Computed values

Formula	Space group	Case	Theory	Remark	Calculated Eg [eV]
AgCs3K2Sb2	R-3m, No. 166	-4.5% (0001) biaxial strain, out-of-plane dimension fixed	TPSSh	-	1.9
MgS4V2	C2/m, No. 12	using the MgV2Se4 cell parameters	HSE06 hybrid DFT	-	0.9
NbRh2Hg	I4/mmm	-1% biaxial strain in the (001) plane	r2SCAN meta-GGA	-	0.0
CoPtNiAl3	P4mm	-	AM05	-	0.0
FeNbNiSi2	I-4m2, No. 119	using the ZrFeNiSi2 cell parameters	DFT-LDA	-	0.0
Cd3S3TeZn	R3m, No. 160	-	WC	-	0.6
GeNb2O8Sr	C2/m, No. 12	(001) in-plane biaxial strain of -2%	DFT-LDA	-	3.9
Pt3S3SeTe2	P3m1, No. 156	+2.4% (0001) biaxial strain, out-of-plane dimension fixed	HSE06+D3(BJ)	-	0.0
Ta3NbRh4In2	Amm2	+1.6% biaxial strain in the (010) plane, other dimensions held	HSE06 hybrid DFT	-	0.0
PtTa7	I4/mmm, No. 139	-1.5% axial strain along [100] at fixed cross-section	LDA (VWN)	-	0.0
AlNb2Zr	P4/mmm, No. 123	-	MS0	-	0.0
PtSr2Zn	R3m, No. 160	-	rSCAN	-	0.0
CaGeMg	F-43m, No. 216	using the CaMgSi cell parameters	DD-r²SCANH	-	1.2
AsAuLa	P63/mmc, No. 194	-	r²SCAN+D3(BJ)	-	0.0
GaAl3As3Sb	P3m1	-	optB88-vdW	doubtful: the gap is so narrow that the bands may be crossed or inverted	0.1
Ge2O3S	P21, No. 4	-	r²SCAN+rVV10	-	3.2
Rh2ZnAl	Fm-3m	+1% uniaxial strain along [001]	HSE06 hybrid DFT	-	0.0
CaO4Ti2	Cmcm, No. 63	-	PBEsol+DMFT	-	0.0
GaMg2Zr	I4/mmm, No. 139	using the ZrIn2Ga cell parameters	OFR2	-	0.0
CdCu2SSnTe3	Cm, No. 8	at p = 1.5 GPa	HSE06 hybrid DFT	-	0.8
AlAs2B	P-4m2, No. 115	(001) in-plane biaxial strain of -0.5%	WC	-	0.6
F3KLi2	I4/mmm, No. 139	using the RbLi2F3 cell parameters	r2SCAN meta-GGA	-	7.7
InSnSr	P63mc, No. 186	-	DFT-LDA	-	0.0
D019 Fe3Sn	P63/mmc, No. 194	(0001) in-plane biaxial strain of -2.4%	HSE06 hybrid DFT	-	0.0